Calculated properties

amorphous In-Ga-Zn oxide (In:Ga:Zn = 2:1:3), O atom (bonded to 1 In and 2 Ga; 2.87 Å from the defect) at an O vacancy holding one H (charge -1; as H on metal; the missing O was bonded to 1 Ga and 3 Zn; nearest metals Ga at 1.8 Å, Zn at 1.9 Å, Zn at 2.5 Å, Zn at 2.9 Å and Zn at 3.3 Å) by HSE06 on r2SCAN geometries (remark: such values missed their lab check; a learned potential made the glass; it may ionize in a larger cell; metals trap two of the electrons, and in HSE06 such forms are almost never as stable as charge +1) -> quadrupole coupling C_Q of ¹⁷O 4.56 MHz
amorphous In-Ga oxide (In:Ga = 2:1), O atom (bonded to 1 In and 2 Ga; 3.44 Å from the defect) at interstitial H (charge +1; as a hydroxyl; nearest metals In at 2.6 Å, In at 2.8 Å, In at 2.8 Å, Ga at 3.3 Å and In at 3.6 Å) by LAK on r2SCAN geometries (remark: such values missed their lab check; a learned potential made the glass) -> quadrupole coupling C_Q of ¹⁷O 5.35 MHz
amorphous In-Zn oxide (In:Zn = 1:3), O atom (bonded to 4 Zn; 2.88 Å from the defect) at interstitial H (charge -1; as a hydroxyl; nearest metals Zn at 2.3 Å, Zn at 2.5 Å, Zn at 2.7 Å, In at 2.7 Å and In at 2.7 Å) by HSE06 on r2SCAN geometries (remark: such values missed their lab check; a learned potential made the glass; it may ionize in a larger cell; metals trap two of the electrons, and in HSE06 such forms are almost never as stable as charge +1) -> quadrupole coupling C_Q of ¹⁷O 2.61 MHz
amorphous Ga-Zn mixed oxide with a molar Ga-to-Zn ratio of 1:1, O atom (bonded to 2 Ga and 1 Zn; 3.35 Å from the defect) at interstitial H (charge +1; as a hydroxyl; nearest metals Ga at 2.4 Å, Zn at 2.7 Å, Ga at 2.8 Å, Zn at 2.8 Å and Ga at 3.4 Å) by LAK on r2SCAN geometries (remark: such values missed their lab check; a learned potential made the glass; the sign means little, as η is near 1) -> quadrupole coupling C_Q of ¹⁷O -4.10 MHz
InGaZnO4 quenched into the amorphous state at 270 K ps⁻¹, O atom (bonded to 2 In and 1 Zn; 2.98 Å from the defect) at an O vacancy with one H 3.5 Å away (charge -1; as H on metal; the missing O was bonded to 1 In and 3 Zn; the metals nearest to the vacant site are In at 1.6 Å, In at 1.8 Å, Zn at 2.0 Å, Zn at 3.6 Å and In at 3.9 Å) by LAK on r2SCAN geometries (remark: such values missed their lab check; a learned potential made the glass; metals trap two of the electrons, and in HSE06 such forms are almost never as stable as charge +1; includes a lasting rearrangement of the glass) -> quadrupole coupling C_Q of ¹⁷O 3.49 MHz
a-InGaZnO (In:Ga:Zn = 3:2:1), O atom (bonded to 2 In and 2 Zn; 3.68 Å from the defect) at an O vacancy (charge +2; the missing O was bonded to 2 In, 1 Ga and 1 Zn; nearest metals Ga at 2.0 Å, In at 2.1 Å, Zn at 2.2 Å, In at 2.2 Å and In at 3.4 Å) by r²SCAN (remark: such values missed their lab check; a learned potential made the glass) -> quadrupole coupling C_Q of ¹⁷O -1.69 MHz, field-gradient asymmetry η 0.55
amorphous Ga-Zn oxide (Ga:Zn = 1:2), O atom (bonded to 4 Zn; 2.99 Å from the defect) at an O vacancy holding one H (charge -1; as H on metal; the missing O was bonded to 1 Ga and 3 Zn; nearest metals Zn at 1.7 Å, Ga at 1.9 Å, Zn at 1.9 Å, Zn at 2.0 Å and Zn at 3.5 Å) by r²SCAN (remark: such values missed their lab check; a learned potential made the glass; it may ionize in a larger cell; metals trap two of the electrons, and in HSE06 such forms are almost never as stable as charge +1) -> quadrupole coupling C_Q of ¹⁷O -2.45 MHz, field-gradient asymmetry η 0.76
amorphous In-Zn mixed oxide with a molar In-to-Zn ratio of 1:5, O atom (bonded to 4 Zn; 2.80 Å from the defect) at an O vacancy holding one H (charge -1; as H on metal; the missing O was bonded to 4 Zn; nearest metals Zn at 1.9 Å, Zn at 1.9 Å, Zn at 2.0 Å, Zn at 2.5 Å and In at 3.0 Å) by HSE06 on r2SCAN geometries (remark: such values missed their lab check; a learned potential made the glass; it may ionize in a larger cell; metals trap two of the electrons, and in HSE06 such forms are almost never as stable as charge +1) -> quadrupole coupling C_Q of ¹⁷O 4.50 MHz
a-InGaZnO (In:Ga:Zn = 2:3:1), O atom (bonded to 3 Ga; 2.25 Å from the defect) at interstitial H (charge -1; as H on metal; nearest metals Ga at 1.6 Å, Ga at 2.3 Å, Ga at 2.5 Å, Ga at 2.7 Å and Ga at 3.0 Å) by HSE06 on r2SCAN geometries (remark: such values missed their lab check; a learned potential made the glass; usually not the lowest form at this charge) -> quadrupole coupling C_Q of ¹⁷O 5.62 MHz
amorphous In-Zn oxide (In:Zn = 2:1), O atom (bonded to 3 In and 1 Zn at 2.02 to 2.22 Å), defect-free, quenched sample 5 by HSE06 on r2SCAN geometries (remark: such values missed their lab check; a learned potential made the glass; the sign means little, as η is near 1) -> quadrupole coupling C_Q of ¹⁷O 1.77 MHz
amorphous In2O3, O atom (of a hydroxyl; neighbours In at 2.16 Å (which has 6 O), In at 2.28 Å (5 O), In at 2.40 Å (6 O); H at 1.028 Å; 1.03 Å from the defect) at interstitial H (charge -1; as a hydroxyl; nearest metals In at 2.3 Å, In at 2.7 Å, In at 2.7 Å, In at 2.8 Å and In at 3.1 Å) by LAK on r2SCAN geometries (remark: such values missed their lab check; a learned potential made the glass; it may ionize in a larger cell; metals trap two of the electrons, and in HSE06 such forms are almost never as stable as charge +1; includes a lasting rearrangement of the glass; the sign means little, as η is near 1) -> quadrupole coupling C_Q of ¹⁷O -2.84 MHz, field-gradient asymmetry η 0.85
amorphous Ga-Zn oxide (Ga:Zn = 5:1), O atom (bonded to 3 Ga at 1.86 to 2.02 Å), defect-free, quenched sample 7 by HSE06 on r2SCAN geometries (remark: such values missed their lab check; a learned potential made the glass) -> quadrupole coupling C_Q of ¹⁷O 6.43 MHz
amorphous Ga-Zn mixed oxide with a molar Ga-to-Zn ratio of 1:5, O atom (neighbours Zn at 1.88 Å (which has 3 O), Ga at 1.94 Å (4 O), Zn at 2.13 Å (5 O), Zn at 2.15 Å (4 O); 2.12 Å from the defect) at an O vacancy (charge +2; the missing O was bonded to 4 Zn; nearest metals Zn at 1.9 Å, Zn at 2.0 Å, Zn at 2.3 Å, Zn at 2.4 Å and Ga at 2.9 Å) by LAK on r2SCAN geometries (remark: such values missed their lab check; a learned potential made the glass) -> quadrupole coupling C_Q of ¹⁷O -1.84 MHz, field-gradient asymmetry η 0.57
a-InGaZnO (In:Ga:Zn = 1:4:1), O atom (neighbours Ga at 1.88 Å (which has 4 O), Ga at 1.92 Å (4 O), Ga at 1.95 Å (5 O); 2.45 Å from the defect) at an O vacancy holding one H (charge -1; as H on metal; the missing O was bonded to 2 Ga and 1 Zn; nearest metals Ga at 1.3 Å, Ga at 1.7 Å, Zn at 2.1 Å, Ga at 3.0 Å and Ga at 3.5 Å) by r²SCAN (remark: such values missed their lab check; a learned potential made the glass; metals trap two of the electrons, and in HSE06 such forms are almost never as stable as charge +1) -> quadrupole coupling C_Q of ¹⁷O 5.91 MHz, field-gradient asymmetry η 0.35
amorphous In-Ga mixed oxide with a molar In-to-Ga ratio of 1:1, O atom (bonded to 4 In; 2.54 Å from the defect) at an O vacancy (charge 0; the missing O was bonded to 3 In and 1 Ga; nearest metals Ga at 1.6 Å, In at 2.1 Å, In at 2.3 Å, In at 2.6 Å and In at 3.2 Å) by LAK on r2SCAN geometries (remark: such values missed their lab check; a learned potential made the glass) -> quadrupole coupling C_Q of ¹⁷O -1.72 MHz
a-InGaZnO (In:Ga:Zn = 1:2:1), O atom (bonded to 2 In and 1 Ga at 1.81 to 2.12 Å), quenched, defect-free, sample ID 5 by HSE06 on r2SCAN geometries (remark: such values missed their lab check; a learned potential made the glass) -> quadrupole coupling C_Q of ¹⁷O 4.59 MHz
amorphous In-Zn oxide (In:Zn = 1:2), O atom (bonded to 1 In and 3 Zn; 3.52 Å from the defect) at an O vacancy (charge +2; the missing O was bonded to 5 Zn; nearest metals Zn at 2.0 Å, Zn at 2.1 Å, Zn at 2.1 Å, Zn at 2.5 Å and Zn at 2.5 Å) by HSE06 on r2SCAN geometries (remark: such values missed their lab check; a learned potential made the glass; includes a lasting rearrangement of the glass) -> quadrupole coupling C_Q of ¹⁷O 2.51 MHz
amorphous In-Ga-Zn oxide (In:Ga:Zn = 1:3:6), O atom (bonded to 1 Ga and 3 Zn; 3.70 Å from the defect) at an O vacancy (charge 0; the missing O was bonded to 1 Ga and 3 Zn; nearest metals Zn at 1.5 Å, Ga at 2.2 Å, Zn at 2.4 Å, Zn at 2.6 Å and Ga at 3.1 Å) by LAK on r2SCAN geometries (remark: such values missed their lab check; a learned potential made the glass; it may ionize in a larger cell) -> quadrupole coupling C_Q of ¹⁷O 2.82 MHz
a-InGaZnO (In:Ga:Zn = 3:1:1), O atom (bonded to 1 In, 1 Ga and 1 Zn; 2.40 Å from the defect) at an O vacancy holding two H (charge +2; as one H on metal and a hydroxyl; the missing O was bonded to 1 In and 2 Ga; nearest metals Ga at 1.9 Å, Ga at 2.2 Å, In at 2.8 Å, In at 3.4 Å and In at 3.5 Å) by LAK on r2SCAN geometries (remark: such values missed their lab check; a learned potential made the glass) -> quadrupole coupling C_Q of ¹⁷O 3.48 MHz
amorphous In-Ga mixed oxide with a molar In-to-Ga ratio of 1:2, O atom (bonded to 1 In and 1 Ga at 1.77 to 2.01 Å), quenched, defect-free, sample ID 4 by r²SCAN (remark: such values missed their lab check; a learned potential made the glass) -> quadrupole coupling C_Q of ¹⁷O -6.23 MHz, field-gradient asymmetry η 0.58
amorphous In-Zn mixed oxide with a molar In-to-Zn ratio of 1:1, O atom (bonded to 3 In and 1 Zn; 3.00 Å from the defect) at an O vacancy (charge 0; the missing O was bonded to 2 In and 2 Zn; nearest metals Zn at 1.7 Å, In at 1.8 Å, In at 2.1 Å, Zn at 2.3 Å and Zn at 3.0 Å) by r²SCAN (remark: such values missed their lab check; a learned potential made the glass) -> quadrupole coupling C_Q of ¹⁷O -1.75 MHz, field-gradient asymmetry η 0.29
amorphous In-Ga-Zn oxide (In:Ga:Zn = 4:1:1), O atom (bonded to 1 In and 2 Zn; 3.71 Å from the defect) at an O vacancy (charge 0; the missing O was bonded to 3 In and 1 Zn; nearest metals In at 1.9 Å, In at 2.2 Å, Zn at 2.5 Å, In at 2.6 Å and Ga at 3.2 Å) by LAK on r2SCAN geometries (remark: such values missed their lab check; a learned potential made the glass) -> quadrupole coupling C_Q of ¹⁷O 4.31 MHz
amorphous In-Ga-Zn oxide (In:Ga:Zn = 2:1:2), O atom (bonded to 1 In, 1 Ga and 1 Zn; to 1 In and 2 Zn without the defect; 3.28 Å from the defect) at an O vacancy (charge 0; the missing O was bonded to 2 In and 1 Ga; nearest metals In at 1.5 Å, In at 2.0 Å, Ga at 2.1 Å, Ga at 3.2 Å and Zn at 3.4 Å) by r²SCAN (remark: such values missed their lab check; a learned potential made the glass) -> quadrupole coupling C_Q of ¹⁷O 3.58 MHz, field-gradient asymmetry η 0.87
amorphous In-Ga oxide (In:Ga = 3:1), O atom (bonded to 3 In; 2.84 Å from the defect) at an O vacancy (charge 0; the missing O was bonded to 4 In; nearest metals In at 1.5 Å, In at 2.2 Å, In at 2.2 Å, In at 2.5 Å and In at 3.7 Å) by LAK on r2SCAN geometries (remark: such values missed their lab check; a learned potential made the glass) -> quadrupole coupling C_Q of ¹⁷O 4.81 MHz